Computed values

At the GGA-PBE level, ErMnSi (No. 62) shows a lattice constant a of 6.888 Å, a lattice constant b of 4.076 Å and a lattice constant c of 7.674 Å.
According to HSE06@PBE, Ca₂BrI₃ (No. 156) (lattice fixed to that of Pb₂BrI₃) has a calculated smallest direct gap of 5.088 eV.
At the GGA-PBEsol level, SnGeO₄ (No. 150) shows a volume of 20 Å³/atom.
According to rev-vdW-DF2, LaPd5 (P6/mmm) (remark: doubtful: it includes the strain energy of another functional's geometry) has a formation energy of -0.6 eV/atom.